First-principles data

compound	symmetry	system	functional	result
Mg-In-Sn compound MgIn<sub>3</sub>Sn<sub>2</sub>	Cmmm	-	r2SCAN meta-GGA	formation enthalpy 0.0 eV per atom
Sr-Al compound SrAl	R-3m	-	HSE06 hybrid DFT	computed E<sub>g</sub> 0.0 eV
La-Co-In compound La<sub>3</sub>Co<sub>2</sub>In<sub>4</sub>	P3	-	r2SCAN meta-GGA	DOS near E<sub>F</sub> (about ±0.4 eV) 0.805 states/eV per atom
gadolinium palladium antimonide GdPdSb<sub>2</sub>	P4/nmm	(100) surface, 8.8 Å film	HSE06 hybrid DFT	work function Φ 3.9 eV
BaMoO4	P21/m	(001) surface, 7.5 Å film	HISS+SOC	electron affinity 0.9 eV
Zr4V3N7	R3m	-	MACE-MPA-0 (machine-learned potential)	C<sub>44</sub> 119.7 GPa; ν (Hill average) 0.302
scandium arsenide ScAs	P6<sub>3</sub>/mmc	neutral vacancy on the scandium sublattice (V<sub>Sc</sub>), 32-atom cell	mBEEF	DOS near E<sub>F</sub> (about ±0.4 eV) 0.266 states/eV per atom
Dy-Cd compound DyCd<sub>2</sub>	P6/mmm	-	SCAN+rVV10	net magnetization 1.6 Bohr magnetons per atom